Computed values

Task: estimate the HISS result for Ti3Zn2Ga (P4/mmm) (-1.5% biaxial strain in the (001) plane).
Answer: volume 15.1 Å³/atom

Q: What does HSEsol+SOC give for ZnAgCu (P3m1)?
A: The volume is 14.3 Å³/atom.